When BaFe$_2$Ga$_5$ (#71) is calculated with SevenNet-0 (machine-learned potential), the Voigt–Reuss–Hill shear modulus is 17.58 GPa, the Hill Young's modulus E$_H$ is 44.54 GPa, the Poisson's ratio ν$_H$ in the Hill approximation is 0.267, the longitudinal sound speed in the polycrystalline material is 2.942 km/s, the polycrystalline transverse sound velocity is 1.659 km/s and the Debye temperature from elastic constants is 204.4 K. We ran MACE-MPA-0 (machine-learned potential) on CsTiI$_3$ (#194) (remark: without LO-TO splitting) and found that its highest phonon wavenumber at q = 0 (without LO–TO splitting) is 165 1/cm.